DFT results

Ni₂ZnGe₃(110) [C222₁], without spin polarization by r2SCAN -> surface energy per unit area 1.21 J/m^2
Sc₂MnAl₃(101̄1) [R3̄m] by r2SCAN -> surface energy per unit area 1.56 J/m^2
chalcopyrite MgSnSb₂(102) by r²SCAN+rVV10 -> surface energy per unit area 0.62 J/m^2
Zn₂P₂S₆(001) [P1̄] by r2SCAN -> surface energy per unit area 0.03 J/m^2
La₃AgSb₂Te₂(131̄) [Cc] by r²SCAN+rVV10 -> surface energy per unit area 0.90 J/m^2
AlSiCN(110) [Pmn2₁] by r2SCAN -> surface energy per unit area 2.47 J/m^2
WB₄(202̄1) [P6₃/mmc] by r2SCAN -> surface energy per unit area 3.04 J/m^2
La₂MnO₄(101) [I4/mmm] by r2SCAN -> surface energy per unit area 0.62 J/m^2
ScHfN₂(001) [P4/mmm] by r2SCAN -> surface energy per unit area 1.62 J/m^2
WRu₂Ir(011) [Ama2] by r2SCAN -> surface energy per unit area 3.00 J/m^2
LiCa₂ZnAsTe₂(011̄5) [R3m] by r2SCAN -> surface energy per unit area 0.36 J/m^2
ReIrSi₂(101̄) [P2₁] by r2SCAN -> surface energy per unit area 2.02 J/m^2